Simulation summary

Crystal & Space group & Method & Calculated min. direct gap [eV] \\
\hline
Ba2H3I & P-3m1 & HSE06 & 3.55 \\